{"compound": "a shorted capacitor of tetragonal (P42/nmc) Hf0.5Zr0.5O2 (100) between Pt(110) electrodes", "system": "8 cation planes thick, ordered alloy, clamped to the polar phase's lattice, pseudocubic indices, fourfold axis in the plane along the polar phase's long axis, fcc Pt strained to fit the film, abrupt single-domain model, at the wider of its two interfaces", "method": "r2SCAN+rVV10", "remark": "not checked against measurements; the electrode is strained by up to 5.7%; an electrode reconstructed; the film reconstructed here", "interlayer spacing between the last cation layer of the film and the first electrode layer [Å]": 2.60, "buckling Δz of the first electrode plane [Å]": 0.73, "Bader charge per unit area of the electrode half nearer the interface [e/nm²]": -0.54, "average net charge on the film's outermost oxygen atoms from Bader analysis [e]": -1.14, "height of the film's outermost O atom relative to its last cation plane [Å]": 1.10}
{"compound": "zinc-blende GaSb", "space_group": "F-43m", "system": "Te on Sb's site next to Zn on Ga's site, in its lowest form at each charge", "method": "DD-r2SCAN", "remark": "not checked against measurements", "minimum principal component of the elastic dipole tensor for q = 0 (positive = expansive) [eV]": 0.3, "intermediate eigenvalue of the elastic dipole tensor in charge state 0 (positive for lattice expansion) [eV]": 0.6, "largest principal value of the elastic dipole tensor in charge state 0 (positive for lattice expansion) [eV]": 0.6}
{"compound": "alpha-Al2O3", "space_group": "R-3c", "system": "Rh on Al's site, charge +1, spin 1/2, about C1 symmetry, nucleus: Rh with 6 O at 1.94 to 1.98 Å, part of the defect and with the most spin", "method": "DD-PBE0 on HSE06 geometries", "spin-up minus spin-down electron count in the atom's Voronoi cell [electrons]": 0.761}
{"compound": "gaseous Co(CO)2(NO)(N2)", "system": "name: dicarbonyl(dinitrogen)(nitrosyl)cobalt", "method": "G0W0@ωB97X-D3(BJ)//ωB97X-D3(BJ)", "remark": "not checked against measurements; spin-contaminated", "negative of the energy of occupied level 7 relative to vacuum, counted from the highest, degenerate levels grouped [eV]": 14.8, "negative of the energy of occupied level 8 relative to vacuum, counted from the highest, degenerate levels grouped [eV]": 15.0, "negative of the energy of occupied level 9 relative to vacuum, counted from the highest, degenerate levels grouped [eV]": 15.1, "negative of the energy of occupied level 10 relative to vacuum, counted from the highest, degenerate levels grouped [eV]": 15.7, "negative of the energy of occupied level 11 relative to vacuum, counted from the highest, degenerate levels grouped [eV]": 15.8, "negative of the energy of occupied level 12 relative to vacuum, counted from the highest, degenerate levels grouped [eV]": 16.3}
{"compound": "Si(110), with one H on each top Si atom", "system": "etch step F2(g) → F (on a further Si and its neighbour Si) + F (on the site's own Si), with the surface's Si-Si parted (the first reaction of F2 near the Si-Si chain bond of (*Si)(*SiH)SiF2; once the site has reacted with 1 HF), 1.25 nm² cell", "method": "r2SCAN+rVV10", "Δμ⊥ per cell (initial surface → adsorbed products, outward positive) [e Å]": -0.08}
{"compound": "TiN", "space_group": "Fm-3m", "system": "open step edge running parallel to [11-2] on N-terminated (111) terraces, unreconstructed, one layer high, from the vicinal (243) surface with terraces 8.9 Å wide, second lowest-energy edge termination in PBEsol at midway chemical potentials, whose least coordinated atom is N with 2 neighbours, stoichiometric", "method": "RPBE on rescaled PBEsol geometries", "remark": "such dipoles came out smaller than the few measured ones", "step dipole per period along the edge (positive values lower the work function) [D]": 0.745}
{"compound": "O interstitial at the asymmetric Σ75 (3 -4 0)/(2 -11 10) GB (θ = 52.2°) in CsCl-structured NiAl", "system": "site ranked 3 of 141 from the most stable by a learned potential, 0.81 solute atoms per nm²", "method": "DFT (PBEsol)", "remark": "not checked against measurements; counted from an added atom in the bulk, though it's lower there on a host's site; may depend on the cell's size", "segregation energy from an interstitial site in bulk NiAl (negative if bound) [eV]": -1.89}
{"compound": "hydrogen-terminated Si0.5Ge0.5 (100)-(2×1) with singly capped dimer atoms, modified by adding 0.8 × 10¹⁴ cm⁻² of HCl", "system": "recoil ejection of SiCl from the surface, kick along the outward normal to the group SiCl as a whole, which has 1 Si-Si and 2 Si-Ge bonds to the surface and whose Si lies 1.93 Å below the highest atom, 1.22 nm² cell at 0 K", "method": "RPBE on r2SCAN geometries", "remark": "not checked against measurements", "energy to remove a neutral SiCl fragment to infinity without any relaxation [eV]": 5.18}
{"compound": "amorphous Ga-Zn-O with Ga:Zn = 1:2", "system": "O atom (bonded to 1 Ga and 3 Zn; 2.43 Å from the defect) at an O vacancy holding one H (charge -1; as H on metal; the missing O was bonded to 1 Ga and 3 Zn; nearest metals Zn at 1.8 Å, Zn at 1.9 Å, Ga at 2.3 Å, Zn at 2.4 Å and Zn at 3.3 Å)", "method": "LAK on r2SCAN geometries", "remark": "such values missed their lab check; a learned potential made the glass; metals trap two of the electrons, and in HSE06 such forms are almost never as stable as charge +1; includes a lasting rearrangement of the glass", "¹⁷O quadrupole coupling C_Q (eQV_zz/h) [MHz]": -2.84}
{"compound": "wurtzite Al0.75Sc0.25N with Si on 8.33% of the cation sites and C on 8.33% of the anion sites", "system": "stress-free, one quasi-random Al32Sc12Si4C4N44 cell, uniform polarization reversal through the layered hexagonal structure", "method": "r2SCAN meta-GGA", "remark": "the same calculation in r2SCAN+rVV10 missed its lab check; real films switch at far lower fields", "homogeneous-switching coercive field from the path's steepest slope, forward [MV/cm]": 19.4, "intrinsic coercive field from the maximum slope of the switching path, backward [MV/cm]": 18.7}
{"compound": "interstitial fluorine just below the platinum (111) surface", "system": "the most weakly bound atom of an adsorbed layer of 4.2 F atoms/nm² (2 per cell), with the others left on the surface, most stable site up to 2.15 Å deep", "method": "rev-vdW-DF2", "remark": "metastable, as a structure with a displaced host atom lies lower", "magnitude of the largest host-atom displacement from all F in the simulation cell [Å]": 1.07, "E_strain of the host lattice (whole cell, due to all F atoms) [eV]": 2.21}
{"compound": "cubic Sc2O3", "space_group": "Ia-3", "system": "scandium-site aluminum neighboring an oxygen vacancy, charge 0, on the Sc site with 6 O at 2.12 Å, atom: Sc with 5 O at 2.07 to 2.15 Å, 2.1 Å from the defect", "method": "r2SCAN ΔSCF", "remark": "such values missed their lab check, which had only other elements", "Sc 2p XPS chemical shift vs. the equivalent site in the defect-free crystal [eV]": -1.16, "Sc 2p binding energy minus its site-averaged value in the defect-free lattice [eV]": -1.19, "Sc 2p BE shift due to initial-state effects, relative to the same lattice site in the pristine bulk [eV]": -0.28, "screening contribution to the Sc 2p binding-energy shift with respect to the corresponding site in the pristine crystal [eV]": -0.88}
{"compound": "amorphous In-Zn-O with In:Zn = 2:1", "system": "In atom (bonded to 5 O; 2.96 Å from the defect) at interstitial H (charge -1; as a hydroxyl; nearest metals Zn at 2.4 Å, In at 2.5 Å, Zn at 2.8 Å, Zn at 2.8 Å and Zn at 2.9 Å)", "method": "LAK on r2SCAN geometries", "remark": "such values missed their lab check, which had only other elements; a learned potential made the glass; it may ionize in a larger cell; metals trap two of the electrons, and in HSE06 such forms are almost never as stable as charge +1; includes a lasting rearrangement of the glass", "¹¹⁵In NMR quadrupolar coupling parameter C_Q [MHz]": -126}
{"compound": "amorphous In-Ga oxide (In:Ga = 2:1)", "system": "O atom (bonded to 3 In and 1 Ga; 2.99 Å from the defect) at an O vacancy holding one H (charge +1; as H on metal; the missing O was bonded to 2 In and 2 Ga; nearest metals Ga at 2.0 Å, In at 2.0 Å, In at 2.2 Å, Ga at 2.5 Å and Ga at 3.7 Å)", "method": "HSE06 on r2SCAN geometries", "remark": "such values missed their lab check; a learned potential made the glass", "¹⁷O quadrupole coupling C_Q (eQV_zz/h) [MHz]": 1.99}
{"compound": "elementary step *SiCl3CH2CHCH2 → *SiCl2CH2CHCH2 + *Cl on the Ni/Si-terminated (010) facet of NiSi in the cell setting with b < a < c", "method": "optB88-vdW//rev-vdW-DF2", "remark": "not checked against measurements", "ΔE_rxn (species adsorbed separately) [eV]": -1.02}
{"compound": "SiMe4 adsorbed on bare In0.5Ga0.5As(110)", "system": "coverage 0.69 per nm², intact", "method": "ωB97M-V//r2SCAN+rVV10", "remark": "the same calculation in r2SCAN+rVV10 missed its lab check; the alloy is an ordered stand-in", "electronic adsorption energy ΔE_ads, exothermic negative [eV]": -0.60}
{"compound": "trisilylamine adsorbed on α-cristobalite SiO2(101) with 4.9 F per nm²", "system": "coverage 0.61 per nm², intact", "method": "r2SCAN+rVV10", "q_ads (Bader, net) [e]": 0.04, "ΔE_vac on adsorption [eV]": -0.08}
{"compound": "Ni2Al3", "space_group": "P-3m1", "system": "vacancy-mediated migration of titanium, on Al's site, paired with a vacancy of Al", "method": "optB86b-vdW on r2SCAN geometries", "remark": "the same calculation in r2SCAN missed its lab check; an upper bound", "Q at fixed vacancy concentration [eV]": 0.54}
{"compound": "the gas-phase protolysis TiBr3F + HF → TiBr2F2 + HBr", "method": "r2SCAN-D4//ωB97X-D3(BJ)", "remark": "the same calculation in ωB97M-V missed its lab check on activation energies", "enthalpy of activation at 298 K (singlet pathway, from separated reactants) [kJ mol⁻¹]": 13.3}
{"compound": "one Ag atom adsorbed on the Ni(111) slab with an applied equibiaxial tensile strain of 1.5%", "method": "RPBE", "remark": "the same calculation in r2SCAN+rVV10 missed its lab check on metal adatoms", "Ead, free-atom reference (negative for exothermic adsorption) [eV]": -1.980}
{"compound": "H2(a) → 2 H(a) over Ir(211) predosed with H to 9.1 atoms/nm²", "system": "1.09 nm² cell", "method": "harmonic transition-state theory on rev-vdW-DF2", "remark": "this method missed its lab check on clean surfaces' barriers; a stray imaginary mode, so a lower structure may lie near; the saddle is mainly another motion than the bond's breaking", "log10 of the rate constant of the forward reaction in s⁻¹ at 200 °C": 9.7, "log10 of the rate constant of the forward reaction in s⁻¹ at 300 °C": 9.9, "log10 of the rate constant of the forward reaction in s⁻¹ at 400 °C": 10.0, "base-10 logarithm of the per-site reverse rate constant in s⁻¹ at 300 °C and unit coverages": 6.5, "base-10 logarithm of the reaction probability per incident gas molecule at 300 °C, if not blocked by the layer": -1.1}
{"compound": "aqueous [MoO(C4H4O6)(OH)(H2O)2]", "system": "octahedral, doublet, ligand bound by 1 alcohol O and 1 carboxyl O, protonated at alcohol O and carboxyl O; ligand, in any protonation state: L-tartrate", "method": "B3LYP-D4/C-PCM with 12 explicit outer waters", "average of the Mo–O(alcohol) bond lengths [Å]": 2.001, "Mo–O(ligand carboxyl) bond distance (mean) [Å]": 2.042, "average Mo–O(oxo) bond length [Å]": 1.684, "average Mo–O distance to the hydroxo ligands [Å]": 1.956, "average Mo–Ow bond distance [Å]": 2.253, "number of solute–outer water hydrogen bonds with the solute as donor": 5}
{"compound": "InGaZnO4 (amorphous, surface OH: 6.9 nm⁻²)", "system": "band of the torsion of OH bonded to Ga (one mode per cell) at the reacting site before the step O-H* + SiMe3(NMe2) → O-SiMe3* + HNMe2, 1.2 nm² cell", "method": "DFT (PBEsol)", "remark": "such values missed their lab check in r2SCAN+rVV10; one small patch, and a learned potential made the glass", "harmonic normal-mode frequency [cm-1]": 578}
{"compound": "bare hexagonal La2O3(0001) surface", "system": "C atom (bonded to O and 2 C) of intact adsorbed hexafluoroacetylacetone (enol), coverage 0.83 per nm²", "method": "r2SCAN ΔSCF on r2SCAN+rVV10 geometries", "remark": "its lab check passed, but had no case like this; a little less sure, as it converged slowly", "C 1s binding energy (referenced to the vacuum level of the adsorbate-free surface, calibrated to one measured line) [eV]": 291.58}
{"compound": "gas-phase dissociative electron attachment e⁻ + CoCp(CO)(OH2) → CoCp(CO)⁻ + H2O", "method": "r2SCAN-D4//ωB97X-D3(BJ)", "remark": "not checked against measurements; a ground state's spin is unsure", "0 K thermochemical limit for the reaction [eV]": -0.76}
{"compound": "fluorinated m-HfO2(-111) at a coverage of 18.3 F atoms nm⁻²", "system": "surface F atom (bonded to 2 Hf; 3.1 Å below the adsorbate-free surface's top heavy atom) beside intact adsorbed TaCl5, coverage 0.76 per nm²", "method": "PBEsol ΔSCF on r2SCAN+rVV10 geometries", "remark": "its lab check passed, but had no case like this; the surface is metastable, as it has a lower form; partly dissociated, with a bond stretched by over 18%; a bond of the surface opens", "F 1s binding energy (referenced to the vacuum level of the adsorbate-free surface, calibrated to one measured line) [eV]": 693.14}
{"compound": "V_Si near the interface of HfO2/SiO2 on Si(001)", "system": "1.7 Å into the Si from interface 1, the upper (001) face of Si against SiO2, at a site bonded to 4 Si", "method": "HSE06 hybrid DFT", "remark": "one site in one model", "net spin moment of the cell at charge 0 [Bohr magnetons]": 0.00, "shortest Si-Si distance across the vacancy in charge state 0 [Å]": 3.09}
{"compound": "amorphous Ga-Zn-O with Ga:Zn = 1:1", "system": "Ga atom (neighbours O at 1.84, 1.85, 1.85 and 1.89 Å; nearest metal Zn at 3.19 Å; 4.93 Å from the defect) at an O vacancy holding one H (charge 0; as H on metal; the missing O was bonded to 1 Ga and 3 Zn; nearest metals Zn at 1.8 Å, Zn at 1.9 Å, Ga at 1.9 Å, Ga at 2.9 Å and Zn at 3.0 Å)", "method": "LAK on r2SCAN geometries", "remark": "not checked against measurements; a learned potential made the glass; it may ionize in a larger cell; the isotropic part lacks core polarization; this form is never the stable one in HSE06", "⁶⁹Ga isotropic hyperfine coupling constant [MHz]": 162, "principal hyperfine parameter Aii(⁶⁹Ga), smallest by absolute value [MHz]": 158, "gallium-69 principal hyperfine parameter A of intermediate magnitude [MHz]": 159, "largest-magnitude ⁶⁹Ga A-tensor principal component [MHz]": 169}
{"compound": "TaSi2", "space_group": "P6222", "system": "Be on Si's site", "method": "optB86b-vdW on r2SCAN geometries", "remark": "not checked against measurements", "heat of solution of beryllium (references: bulk Be and bulk Si) [eV]": 0.44}
{"compound": "the gas-phase protolysis MoF5 + N2H4 → Mo(NH2NH)F4 + HF", "method": "ωB97M-V//ωB97X-D3(BJ)", "remark": "this method missed its lab check on transition metals' reaction enthalpies", "reaction enthalpy ΔHr (298 K) [kJ mol⁻¹]": -42.5, "reaction Gibbs free energy (T = 100 °C, p = 1 bar) [kJ mol⁻¹]": -30.5, "reaction Gibbs free energy (T = 200 °C, p = 1 bar) [kJ mol⁻¹]": -28.0, "reaction Gibbs free energy (T = 300 °C, p = 1 bar) [kJ mol⁻¹]": -25.9, "reaction Gibbs free energy (T = 400 °C, p = 1 bar) [kJ mol⁻¹]": -23.9}
{"compound": "4H-SiC", "space_group": "P63mc", "system": "silicon-site scandium neighboring oxygen in an interstitial position, 4H polytype, charge -3, on the Si site with 4 C at 1.88 to 1.89 Å", "method": "r2SCAN meta-GGA", "remark": "such values missed their lab check", "mean C 1s BE shift vs. defect-free bulk in the initial-state approximation (2 atoms 2.1 Å from the defect centre, lower-valued of 2 groups at this distance) [eV]": -2.50, "C 1s BE(defective) − BE(pristine), initial state only, single atom, higher-valued of 2 kinds of site at 2.1 Å from the defect centre [eV]": -2.44, "Si 2p binding-energy shift from the defect-free crystal in the initial-state approximation (average of 3 atoms 2.3 Å from the defect center) [eV]": -1.25, "C 1s initial-state CLS (binding-energy scale, perfect-crystal reference) of one atom at a distance of 2.9 Å from the defect centre [eV]": -1.75, "C 1s binding-energy shift from the defect-free crystal in the initial-state approximation (average of 2 atoms 3.0 Å from the defect center) [eV]": -1.73, "C 1s initial-state CLS (binding-energy scale, perfect-crystal reference) of one atom at a distance of 3.1 Å from the defect centre [eV]": -2.08}
{"compound": "HfZrO4", "space_group": "Pc", "system": "Mg on Hf's site next to a vacancy of O, polar orthorhombic phase, Hf and Zr in alternate (001) planes, charge +1, spin 1/2, on the O site with 2 Hf and 1 Zr at a mean 2.11 Å, about C1 symmetry, nucleus: Zr with 7 O at 2.10 to 2.22 Å, 2.15 Å from the atom with the most spin", "method": "HSE06 hybrid DFT", "remark": "this charge is never the stable one", "⁹¹Zr quadrupole coupling constant CQ [MHz]": 13.9, "ηQ": 0.28, "spin-up minus spin-down electron count in the atom's Voronoi cell [electrons]": -0.012, "PAW-sphere s spin population of the atom [electrons]": -0.003, "net p-electron spin within the atom's projector augmented-wave sphere [electrons]": -0.001, "d-projected spin magnetization within the atom's PAW sphere [electrons]": -0.010}